potassium tin selenide (K₂Sn₂Se₅) in C2/c, No. 15
functional: DFT (LDA)
a-axis lattice constant: 11.40 angstrom
lattice constant b: 7.944 angstrom
lattice parameter c: 11.77 angstrom
crystallographic density D_x: 4.647 g cm⁻³
mean nearest-neighbour distance: 2.699 angstrom
β angle of the conventional unit cell: 107.7 degrees

C1 Pb1 S1 Sn1 in P3m1, No. 156
functional: rev-vdW-DF2
a-axis lattice constant: 3.673 angstrom
lattice parameter c: 8.141 angstrom
crystallographic density D_x: 6.461 g cm⁻³
mean nearest-neighbour distance: 2.425 angstrom

ordered Fe₂As₀.₅P₀.₅ in P4mm, No. 99, (001) plane strained biaxially by +2.4%
functional: DFT-PBEsol
a-axis lattice constant: 3.575 angstrom
lattice parameter c: 5.586 angstrom
crystallographic density D_x: 7.660 g cm⁻³
mean nearest-neighbour distance: 2.254 angstrom
smallest first-neighbour distance of iron: 2.231 angstrom
first-shell Fe bond distance (max.): 2.695 angstrom

calcium bismuth tantalum oxide (Ca₂BiTaO₆) in P2₁/c, No. 14, under 4 GPa
functional: DFT-PBEsol
a-axis lattice constant: 8.527 angstrom
lattice constant b: 5.391 angstrom
lattice parameter c: 5.784 angstrom
crystallographic density D_x: 7.070 g cm⁻³
mean nearest-neighbour distance: 2.088 angstrom
smallest first-neighbour distance of bismuth: 2.218 angstrom

ordered Mg₀.₅Zn₀.₅WO₄ in P2, No. 3
functional: DFT-PBE
a-axis lattice constant: 4.738 angstrom
lattice constant b: 5.780 angstrom
lattice parameter c: 4.982 angstrom
crystallographic density D_x: 7.124 g cm⁻³
mean nearest-neighbour distance: 1.893 angstrom
β angle of the conventional unit cell: 90.64 degrees

CaFe2HfO6 in R32, at 3 GPa
functional: DFT-PBEsol
a-axis lattice constant: 5.307 angstrom
lattice parameter c: 12.28 angstrom
crystallographic density D_x: 7.086 g cm⁻³
mean nearest-neighbour distance: 1.952 angstrom
smallest first-neighbour distance of oxygen: 1.876 angstrom
first-shell O bond distance (max.): 2.013 angstrom

Ti₂NbMo₃ intermetallic in Cmmm, No. 65, (001) plane strained biaxially by +1.2%
functional: DFT-PBEsol
a-axis lattice constant: 3.206 angstrom
lattice constant b: 4.626 angstrom
lattice parameter c: 12.83 angstrom
crystallographic density D_x: 8.317 g cm⁻³
mean nearest-neighbour distance: 2.656 angstrom
smallest first-neighbour distance of titanium: 2.628 angstrom

hcp Ru in P63/mmc
functional: DFT-PBEsol
a-axis lattice constant: 2.692 angstrom
lattice parameter c: 4.243 angstrom
crystallographic density D_x: 12.61 g cm⁻³
mean nearest-neighbour distance: 2.630 angstrom
smallest first-neighbour distance of ruthenium: 2.630 angstrom
first-shell Ru bond distance (max.): 2.692 angstrom
observed: a = 2.704, c = 4.282 Å (hcp, 298 K), density = 12.41 g/cm³ (hexagonal, 293 K)